DFT (r2SCAN) gives Mg2PdAu8 (C2/m) a volume-normalized absorption cross section of a small nanosphere in water (400–700 nm) of 27 μm²/μm³ and a volume-normalized absorption cross section of a small nanosphere in water (700–1350 nm) of 2.6 μm²/μm³. DFT (r2SCAN) predicts that Ti<sub>2</sub>NbAlB<sub>8</sub> (#191) has a volume-normalized absorption cross section of a small nanosphere in water (400–700 nm) of 14 μm²/μm³ and a volume-normalized absorption cross section of a small nanosphere in water (700–1350 nm) of 4.8 μm²/μm³. DFT (r2SCAN) gives Zr<sub>4</sub>InC<sub>2</sub>Sb (#187) a volume-normalized absorption cross section of a small nanosphere in water (400–700 nm) of 18 μm²/μm³ and a volume-normalized absorption cross section of a small nanosphere in water (700–1350 nm) of 5.4 μm²/μm³. DFT (r2SCAN) gives Ba<sub>3</sub>Zn<sub>2</sub>Si<sub>2</sub> (#12) a volume-normalized absorption cross section of a small nanosphere in water (400–700 nm) of 18 μm²/μm³ and a volume-normalized absorption cross section of a small nanosphere in water (700–1350 nm) of 7.1 μm²/μm³. DFT (r2SCAN) gives BaPdPtIn<sub>5</sub> (#44) a volume-normalized absorption cross section of a small nanosphere in water (400–700 nm) of 20 μm²/μm³ and a volume-normalized absorption cross section of a small nanosphere in water (700–1350 nm) of 3.6 μm²/μm³. DFT (r2SCAN) predicts that TaCoZn<sub>2</sub> (#99) has a volume-normalized absorption cross section of a small nanosphere in water (400–700 nm) of 13 μm²/μm³ and a volume-normalized absorption cross section of a small nanosphere in water (700–1350 nm) of 5.3 μm²/μm³. DFT (r2SCAN) predicts that Ba2CoIrGa6 (R-3m) has a volume-normalized absorption cross section of a small nanosphere in water (400–700 nm) of 12 μm²/μm³ and a volume-normalized absorption cross section of a small nanosphere in water (700–1350 nm) of 4.1 μm²/μm³. DFT (r2SCAN) gives Th<sub>2</sub>AlSi<sub>2</sub> (#71) a volume-normalized absorption cross section of a small nanosphere in water (400–700 nm) of 11 μm²/μm³ and a volume-normalized absorption cross section of a small nanosphere in water (700–1350 nm) of 4.3 μm²/μm³. r2SCAN+rVV10 gives LaSbTe (#129) a volume-normalized absorption cross section of a small nanosphere in water (400–700 nm) of 14 μm²/μm³ and a volume-normalized absorption cross section of a small nanosphere in water (700–1350 nm) of 9.3 μm²/μm³. DFT (r2SCAN) predicts that Cu<sub>2</sub>SiSe<sub>3</sub> (#44) has a volume-normalized absorption cross section of a small nanosphere in water (400–700 nm) of 5.7 μm²/μm³ and a volume-normalized absorption cross section of a small nanosphere in water (700–1350 nm) of 3.3 μm²/μm³. DFT (r2SCAN) gives Au<sub>8</sub>Ga<sub>2</sub>Si (#12) a volume-normalized absorption cross section of a small nanosphere in water (400–700 nm) of 14 μm²/μm³ and a volume-normalized absorption cross section of a small nanosphere in water (700–1350 nm) of 2.8 μm²/μm³. DFT (r2SCAN) predicts that LaAsS (#139) has a volume-normalized absorption cross section of a small nanosphere in water (400–700 nm) of 28 μm²/μm³ and a volume-normalized absorption cross section of a small nanosphere in water (700–1350 nm) of 4.1 μm²/μm³.